Simulation summary

Task: estimate the hybrid DFT (HSE06) result for HfSiS$_{3}$ (P2$_{1}$/m).
Answer: calculated band gap 0.00 eV

Task: estimate the r2SCAN+rVV10 result for NaAgO$_{2}$ (C2/m).
Answer: calculated band gap 0.96 eV

Q: What does DFT (r2SCAN) give for Na$_{4}$NiFe$_{3}$O$_{8}$ (C2/m)?
A: The calculated band gap is 0.16 eV.

Q: What does hybrid DFT (HSE06) give for BaAgO$_{2}$Cl (Fmmm)?
A: The calculated band gap is 2.63 eV.